{"compound": "α-cristobalite SiO2(101) with 4.9 single silanols per nm²", "system": "band of the Si-O stretch of OH bonded to Hf and Si (mixed with the motion of the slab's own bonds; one mode per cell) at the reacting site before the step Hf-O-H* + SiH3(NiPr2) → Hf-O-SiH3* + HNiPr2 (earlier: HfCl4 binds at O-H and loses Cl as HCl, then H2O replaces the grafted group's Cl with OH, releasing HCl (three times)), 1.6 nm² cell", "method": "rev-vdW-DF2", "remark": "such values missed their lab check in r2SCAN+rVV10", "harm. freq. [cm^-1]": 835}
{"compound": "H/Si(110) at 1 ML coverage (one H atop each surface Si)", "system": "band of the bend of SiH bonded to three Si (10 modes per cell) at the reacting site before the step Si-H* + MoO2Cl2 → Si-MoO2Cl* + HCl, 1.3 nm² cell", "method": "PBEsol", "intensity-weighted band centre (harmonic) [cm^-1]": 588}
{"compound": "NH2/NH-terminated β-Si3N4(0001) (6.0 NH2 nm⁻², 6.0 NH nm⁻²)", "system": "band of the bend of NH bonded to two Si (the highest in wavenumber of 4 such; one mode per cell) at the reacting site after the step N-H* + Si(nPr)Cl3 → N-Si(nPr)Cl2* + HCl, 1.5 nm² cell", "method": "rev-vdW-DF2", "remark": "such values missed their lab check in r2SCAN+rVV10; the product may have lower forms", "harm. freq. [cm^-1]": 1268}